Simulation summary

tetragonal Sn2Ru (space group I4/mcm, No. 140), substitutional Pt on the Ru site, substituted fraction x = 1/8 by DFT-LDA → electronic density of states near the Fermi level (within about 0.4 eV) 0.585 states/eV per atom